DFT results

HSE06 on r2SCAN geometries gives a Ga atom (bonded to 5 O; 2.67 Å from the defect) at an O vacancy (charge 0; the missing O was bonded to 1 In, 1 Ga and 2 Zn; nearest metals Zn at 1.4 Å, Zn at 1.7 Å, In at 2.3 Å, Ga at 2.7 Å and Ga at 3.1 Å) in amorphous InGaZnO4 (cooled at 3 K/ps) (remark: such values missed their lab check; a learned potential made the glass; includes a lasting rearrangement of the glass) a ⁷¹Ga quadrupolar coupling constant C_Q of 15.7 MHz.